## Cd$_{5}$ZnS$_{2}$Se$_{4}$ [P31m]
DFT-PBEsol results
incompressibility: 57 GPa

## MgCu$_{2}$I$_{4}$ [I$\bar{4}$2m]
DFT-PBEsol results
incompressibility: 22 GPa

## Ta$_{2}$Mo$_{5}$C$_{3}$N$_{4}$ [P$\bar{6}$m2]
DFT-PBEsol results
incompressibility: 357 GPa

## Na$_{6}$AsBi [P$\bar{6}$m2]
DFT-PBEsol results
incompressibility: 20 GPa

## Sc8Ag4Zn3Cd [Fmm2]
PET-OMat-S (machine-learned potential) results
incompressibility: 75 GPa

## NaZn2AlSeS3 [Cm]
PET-MAD-S 1.6 (machine-learned potential) results
incompressibility: 57 GPa

## BaPtGa [P2$_{1}$3]
DFT-PBEsol results
incompressibility: 58 GPa

## HfZrSi$_{4}$C$_{6}$ [Cm]
MACE-MPA-0 (machine-learned potential) results
incompressibility: 167 GPa

## Sc$_{2}$Zn [I4/mmm]
PET-OMat-S (machine-learned potential) results
incompressibility: 61 GPa

## Sr$_{2}$N$_{2}$Cl [C2/c]
DFT-PBEsol results
incompressibility: 48 GPa

## CaCo$_{2}$B$_{2}$N [I4/mmm]
PET-OMat-S (machine-learned potential) results
incompressibility: 177 GPa

## Sc4Rh5In [P4/mmm]
PET-OMAD-S+D3(BJ) (machine-learned potential) results
incompressibility: 159 GPa

## In$_{5}$N$_{2}$P$_{2}$Sb [I$\bar{4}$m2]
DFT-PBEsol results
incompressibility: 75 GPa

## HfSc$_{2}$Pt$_{2}$Ag$_{3}$ [Amm2]
MACE-MPA-0 (machine-learned potential) results
incompressibility: 87 GPa

## Cu$_{2}$In$_{2}$TeS$_{3}$ [C2]
PET-OMat-S (machine-learned potential) results
incompressibility: 57 GPa

## FeCo$_{2}$Ni$_{2}$ [R$\bar{3}$m]
SevenNet-l3i5 (machine-learned potential) results
incompressibility: 163 GPa

## GaAl2PSb2 [Imm2]
PET-OMat-S+D3(BJ) (machine-learned potential) results
incompressibility: 61 GPa

## FeIr$_{5}$In$_{4}$ [P4/mmm]
MACE-MPA-0 (machine-learned potential) results
incompressibility: 183 GPa

## Pb2SnSTe2 [P-3m1]
DFT-PBEsol results
incompressibility: 50 GPa

## Mg$_{3}$ZnLa$_{4}$Sn$_{4}$ [C2/m]
DFT-PBEsol results
remark: doubtful: it relaxed to a cell whose proportions differ from the given one's by over 8%
incompressibility: 56 GPa

## HfTi$_{3}$Mn$_{3}$Ir [Pmmm]
SevenNet-0 (machine-learned potential) results
incompressibility: 188 GPa

## CsRbNbVN$_{4}$ [F$\bar{4}$3m]
PET-OMAD-S (machine-learned potential) results
incompressibility: 104 GPa

## BaPbCl$_{4}$ [P4/mmm]
PET-OMat-S (machine-learned potential) results
incompressibility: 33 GPa

## SrZnSb$_{2}$ [I4/mmm]
DFT-PBEsol results
incompressibility: 43 GPa